Formula, Symmetry, System, Theory, Strain energy per atom [meV per atom], Applied uniaxial stress (σ > 0 for tension) [GPa]
TiNBr, R-3m, "uniaxially strained by -3% along [11-20], zero transverse strain", rVV10, 7.852, -5.270